| crystal | space group | system | theory | remark | result |
|---|---|---|---|---|---|
| amorphous indium gallium zinc oxide with an atomic ratio of In:Ga:Zn = 2:1:1 | - | Ga atom (with a share of the trapped electrons; neighbours O at 1.85, 1.87 and 1.90 Å; nearest metal In at 2.80 Å; 1.52 Å from the defect) at an O vacancy holding one H (charge -1; as H on metal; the missing O was bonded to 2 In and 1 Ga; nearest metals Ga at 1.5 Å, In at 1.7 Å, In at 2.3 Å, Ga at 3.8 Å and In at 3.9 Å) | r²SCAN | such values missed their lab check; a learned potential made the glass; metals trap two of the electrons, and in HSE06 such forms are almost never as stable as charge +1 | nuclear quadrupole coupling constant C_Q of ⁷¹Ga -8.4 MHz; EFG asymmetry parameter η 0.71 |
| OH/H-terminated GaN(10-10) (one OH per surface Ga, one H per surface N) | - | etch step *Ga + *OH + HF(g) + H2O(g) → *Ga-F + H2O(g) + H2O(g) (HF turning OH into H2O, with H2O as the proton's relay), 0.99 nm² supercell | HSE06-D3(BJ)//r2SCAN+rVV10 | - | bottom of the slab's unoccupied states relative to vacuum at the end of the step, with any evolved gas removed -3.57 eV |
| clean InN(10-10) | - | reaction Ga (adatom) + In (top layer) → Ga (top layer) + In (adatom) (an adatom's exchange into the top layer), 1.61 nm² cell | transition-state theory on rev-vdW-DF2//r2SCAN+rVV10 | not checked against measurements | log10 k (k in s⁻¹) at 400 °C 3.0; log10 k (k in s⁻¹) at 550 °C 4.6; log10 k (k in s⁻¹) at 700 °C 5.7 |
| gaseous GeH2F2 | - | name: difluorogermane | ωB97M-V//ωB97X-D3(BJ) | - | VIE 12.85 eV |
| Mn at the Σ3 [1-10] symmetric tilt grain boundary with (111) boundary plane in bcc Mo | - | substituted for Mo, areal solute concentration 2.91 atoms/nm² | r²SCAN | - | min. Mn-Mo interatomic distance, d$_{min}$ 2.36 Å; Q$_{Bader}$ of solute Mn -0.19 e; Δδ$_n$ (normal expansion, relative to clean GB) -0.15 Å |
| GaAs | F-43m | intrinsic stacking fault on (111), with 2×10²⁰ free electrons per cm³ | r²SCAN | not checked against measurements | fault energy per unit area 52.6 mJ/m² |
| cyclo[CH(SiH$_2$)CHCHCHCH](ads) → Cp(ads) + SiH$_2$(ads) on the mixed Ru/Si-terminated (110) surface of CsCl-structured RuSi | - | - | rev-vdW-DF2 | this method missed its lab check | activation energy from the adsorbed reactant 0.85 eV |
| SiO$_2$(101) surface (α-cristobalite) bearing 4.9 OH/nm² as single silanols | - | reaction Ga-O-H* + Hf(NMe2)4 → Ga-O-Hf(NMe2)3* + HNMe2 (next cycle's ligand exchange; following O-H* + GaMe3 → O-GaMe2* + CH4 and then O-GaMe2* + H2O → O-GaMe(OH)* + CH4 and then O-GaMe(OH)* + H2O → O-Ga(OH)2* + CH4; the grafted Ga is bonded to one O and one OH of the surface), surface cell area 1.63 nm² | ωB97M-V//r2SCAN+rVV10 | r2SCAN+rVV10 missed its lab check on barriers; a barrierless path may exist; a lower path may exist; other bonds change too | activation energy from the start of the reaction path 0.55 eV; E$_{TS}$ − E(separated reactants) -1.61 eV; backward barrier from the adsorbed products 1.46 eV; overall energy barrier including desorption (largest rise from any state to a later one) 1.76 eV |
| gas-phase dissociative electron attachment e⁻ + SnMe(NH2)2 → SnMe(NH2)⁻ + NH2 | - | - | B2GP-PLYP-D3(BJ)//ωB97X-D3(BJ) | not checked against measurements | 0 K thermochemical threshold energy 1.24 eV |
| the reaction NH3* → NH2* + H* on Rh(111) precovered with 1.9 acac per nm² | - | 1.57 nm² cell, acac: acetylacetonate | r2SCAN+rVV10//rev-vdW-DF2 | not checked against measurements; the slab's lower magnetic state isn't used | reaction energy with each species adsorbed separately 0.27 eV |
| perovskite polymorph of BaSnO$_3$ | - | single-domain R-3c phase at 0 K, (111) thin film with +2% in-plane biaxial strain, axes a$_{pc}$ ≤ b$_{pc}$ ≤ c$_{pc}$, strain held fixed | GGA-PBEsol | not checked against measurements; functionals give different space groups; the gap is narrow, which makes responses unsure | cross-plane relative permittivity ε$_r$ from the D–E chord between ±1 MV/cm 22.0; field-induced polarization perpendicular to the film at 1 MV/cm 1.86 μC/cm2; ESD (1 MV/cm, field normal to film) 0.93 J/cm³ |
| neutral Sn atom interacting with a neutral Tl atom in vacuum | - | lowest-energy state found, classical scattering from the repulsive branch, as a function of c.m. collision energy | scalar-relativistic r2SCAN | not checked against measurements | momentum-transport cross section for collisions at 100 eV 5.87 Å²; momentum-transport cross section for collisions at 300 eV 3.91 Å²; momentum-transport cross section for collisions at 1000 eV 2.26 Å²; momentum-transport cross section for collisions at 3000 eV 1.27 Å² |
| TiN(111), with a full layer of O in the places of the next N, and H on one O in three | - | surface O atom (bonded to 3 Ti, and to Al of the adsorbate; 0.1 Å above the adsorbate-free surface's top heavy atom) beside intact adsorbed AlMe2Cl, coverage 1.08 per nm² | r2SCAN on r2SCAN+rVV10 geometries | an idealized termination | Bader atomic charge q(O) in the electronic ground state -1.44 e; net Bader charge of the core-ionized oxygen atom, core-hole charge included -0.91 e |
| O3 adsorbed on 4H-SiC(0001), with one OH on each top Si atom | - | coverage 1.02 per nm², intact | r2SCAN+rVV10 | the gap nearly closes, so it's sensitive to the cell and method; an idealized termination | d$_{min}$(H···O) for O-H···O hydrogen bonds donated by the surface 2.11 Å; largest change in oxygen-oxygen bond length on adsorption 0.009 Å |
| Ru substituting for Al at the Σ5 (210)[001] symmetric tilt grain boundary in L1_2-Al$_3$Sc | - | one segregated atom for every 1.12 nm² of boundary | r²SCAN | not checked against measurements | Rice-Wang change in work of separation per solute atom, solute left in its as-cleaved position (negative if embrittling) 2.08 eV; W$_{sep}$(segregated) − W$_{sep}$(clean), as-cleaved solute position 0.30 J/m^2; energy to transfer the solute from a substitutional site in bulk Al$_3$Sc to the free-surface site where cleavage leaves it 1.11 eV |
| BF$_3$ adsorbate on hydroxylated monoclinic HfO$_2$(-111) with surface densities of 2.3 nm⁻² terminal OH, 2.3 nm⁻² bridging OH and 2.3 nm⁻² H$_2$O | - | adsorbed as the whole molecule, 0.76 per square nanometre | r2SCAN+rVV10 | not checked against measurements; a bond of the surface opens | E$_{ads}$ (negative for stable adsorption) -2.00 eV |
| gaseous Mg(CF3)2⁻ | - | doublet, anion of: bis(trifluoromethyl)magnesium | ωB97X-D3(BJ) | - | Mg Hirshfeld charge 0.12 e; Hirshfeld charge on each trifluoromethyl ligand -0.56 e; Hirshfeld spin population on the Mg atom 0.85; Hirshfeld spin population on each trifluoromethyl ligand 0.08 |
| vitreous Al$_2$SiO$_5$ | - | one N2 molecule, most stable location in one simulation box, center-to-nearest-atom distance in undisturbed glass: 2.48 Å, shortest contact: N···O 2.48 Å | r2SCAN+rVV10 | not checked against measurements; a learned potential made the glass | solution energy E$_{sol}$ (gas-phase reference, negative = bound) 0.76 eV; ZPE term in the dissolution energy 0.06 eV |
| RhAl | Pm-3m | unsupported Ø 1.2 nm nanowire with [110] axial orientation, made, 36 atoms per unit cell, composition Al$_{18}$Rh$_{18}$, T = 300 K, transport along the wire axis | RPBE on rescaled r2SCAN geometries | not checked against measurements; a slightly lower magnetic state may exist | conductance in the ballistic limit (Fermi energy shifted by -0.2 eV) 6.45 G₀; conductance in the ballistic limit (Fermi energy shifted by -0.1 eV) 9.47 G₀; conductance in the ballistic limit (Fermi energy shifted by +0.1 eV) 9.61 G₀; conductance in the ballistic limit (Fermi energy shifted by +0.2 eV) 6.77 G₀ |
| bilayer of WSSe (S-W-Se from the bottom) in AbA BcB stacking | - | registry given bottom first, anions in caps | r2SCAN+rVV10 | not checked against measurements | VB edge position at Γ relative to E$_{vac}$ on the upper side -4.572 eV; layer 1 character of the valence-band maximum (bottom layer = 1) 80 %; layer 2 character of the valence-band maximum (bottom layer = 1) 20 %; conduction band minimum at K relative to the top vacuum level -3.469 eV; layer-projected weight of the conduction band minimum (CBM) on layer 1 from the bottom 0.00 %; layer-projected weight of the conduction band minimum (CBM) on layer 2 from the bottom 100 % |
| hydroxylated monoclinic ZrO2(-111), with 4.5 bridging OH per nm² | - | (dimethylamino)trimethylsilane adsorbed, 1.33 nm² cell | transition-state theory on HSE06-D3(BJ)//r2SCAN+rVV10 | not checked against measurements; includes a rearrangement of the surface | Arrhenius activation energy for molecular desorption (250 °C) 1.19 eV; log10(k$_{des}$/s⁻¹) for molecular desorption at 150 °C 4.9; log10(k$_{des}$/s⁻¹) for molecular desorption at 250 °C 7.6; log10(k$_{des}$/s⁻¹) for molecular desorption at 350 °C 9.4; log10(k$_{des}$/s⁻¹) for molecular desorption at 450 °C 10.7 |
| amorphous gallium zinc oxide with an atomic Ga:Zn ratio of 1:5 | - | Zn atom (bonded to 4 O; 3.72 Å from the defect) (the lower in coupling of 2 such) at an O vacancy holding two H (charge +2; as one H on metal and a hydroxyl; the missing O was bonded to 2 Ga and 1 Zn; nearest metals Ga at 1.4 Å, Zn at 1.9 Å, Ga at 2.3 Å, Zn at 3.6 Å and Zn at 3.6 Å) | HSE06 on r2SCAN geometries | such values missed their lab check; a learned potential made the glass; includes a lasting rearrangement of the glass | ⁶⁷Zn NMR quadrupolar coupling parameter C_Q -17.3 MHz |
| organosilicate glass (SiCOH) with CH2 as a quarter of its bridges (modelled as Si32C16O48H32) | - | reaction Si-O + H2O → Si-OH + H-O of one molecule with one Si-O bond, at one 1.64 Å bond picked as typical, with the attacked Si bonded to 2 O and 2 C, and the leaving O to 2 Si at an angle of 131° to the bond, with the molecule beside it, before it reacts | r2SCAN+rVV10 | the glass is a bond-switching model | net Bader charge of the silicon atom under attack 3.03 e; Bader effective charge of the departing O atom -1.64 e; Bader charge of the oxygen from the molecule -1.29 e; Bader charge of the transferred hydrogen 0.63 e |
| zinc-blende AlAs | F-43m | vacancy on As's site, charge +3, no free-carrier scattering, 1e20 defects/cm³ | r2SCAN + T-matrix and Boltzmann transport | this method missed its lab check on dopants that give free carriers; the defect's scattering is probably a little low; a lower structure may have been missed; this charge state may not be the stable one | average inverse relaxation time for phonon-defect scattering at 0.5 THz 0.17 ns⁻¹; average inverse relaxation time for phonon-defect scattering at 1 THz 3.0 ns⁻¹; average inverse relaxation time for phonon-defect scattering at 1.5 THz 20 ns⁻¹; average inverse relaxation time for phonon-defect scattering at 2 THz 93 ns⁻¹; average inverse relaxation time for phonon-defect scattering at 3 THz 140 ns⁻¹; average inverse relaxation time for phonon-defect scattering at 4 THz 150 ns⁻¹ |